compound	space group	theory	plasma frequency ω_p [eV]	root-mean-square Fermi velocity [×10⁵ m/s]	interconnect figure of merit ρλ [×10⁻¹⁶ Ω m²]	minimum plasma frequency [eV]	maximum plasma energy ħω_p [eV]	resistivity × MFP along the best axis [×10⁻¹⁶ Ω m²]
ordered Sr2Mg0.5Zn0.5	No. 123	DFT-r2SCAN	3.35	4.27	21.1	3.03	3.50	19.6
Rh3PdSn2 intermetallic	No. 65	DFT-r2SCAN	4.11	4.16	12.7	3.69	4.56	10.7